Simulation summary

trigonal In$_2$PAs in P3m1, +3% biaxial (0001) strain at constant perpendicular cell length; r2SCAN; energy relative to the unstrained structure: 21.61 meV atom⁻¹; average in-plane normal stress (+ tensile, − compressive): 3.948 GPa
monoclinic MgPb$_3$S$_2$Se$_2$ in Cm; LDA; conduction-band effective mass: 0.22 m_e
AlAs (aluminium arsenide), +2.4% [001] uniaxial strain, lateral dimensions fixed; GW (G0W0 from PBE); theoretical direct band gap: 2.461 eV; vs experiment: unstrained AlAs (zincblende, F-43m): smallest direct gap 3.1 eV (low temperature)
gamma-TiAl in P4/mmm; r2SCAN; DOS within ~0.2 eV of E$_F$: 0.806 states/eV per atom; mean carrier speed at the Fermi energy: 4.046 10⁵ m/s; polycrystalline shear modulus in the Voigt-Reuss-Hill approximation: 77.54 GPa; VRH-averaged elastic modulus E: 191.8 GPa; elastic stiffness c11: 212.4 GPa; elastic stiffness c12: 64.66 GPa; vs experiment: TiAl (γ, P4/mmm): shear modulus 70.1 GPa, Young's modulus 170 GPa (approximate value)
cubic Mg$_3$Cd in Pm$\bar{3}$m, uniaxially strained by +1.6% along [001]; CHGNet 0.3.0 (machine-learned potential); atomic volume: 22 A^3/atom
tetragonal perovskite monostrontium ruthenate in I4/mcm, +2.25% (001) biaxial strain; PBEsol; strain perpendicular to the (001) plane: -3.113 %
HfSn2SSe5, sheet, -0.5% uniaxial strain along a shortest lattice vector; PBE (remark: doubtful); conduction band minimum below the vacuum level: 5.6 eV
CoAg2Cu in P-6m2; PET-OMat-S (machine-learned potential); lowest optical phonon frequency at Γ (imaginary shown as negative): 54.78 cm^-1
tetragonal LaPbAlTiO$_6$ in P4/nmm; LDA (remark: doubtful: it includes the strain energy of another functional's geometry); formation energy per atom: -3.2 eV atom⁻¹
hexagonal CrNbS$_4$ in P$\bar{6}$m2, -0.5% (0001) biaxial strain; rVV10 (remark: doubtful); unit-cell parameter a: 3.221 Å; lattice parameter c: 12.15 Å; volumetric mass density: 4.156 g/cm^3; mean nearest-neighbour distance: 2.412 Å; shortest Nb–neighbor distance in the first coordination shell: 2.471 Å; largest Nb–ligand distance in the first coordination shell: 2.471 Å
trigonal Mn$_2$BiCl in P3m1, 6 GPa; r2SCAN; total magnetic moment per atom: 0.0 Bohr magnetons per atom
α-trisilicon tetranitride, +1.6% [0001] uniaxial strain, lateral dimensions fixed; GFN1-xTB (tight binding); energy relative to the unstrained structure: 3.086 meV atom⁻¹; axial stress under uniaxial loading (tensile positive): 5.303 GPa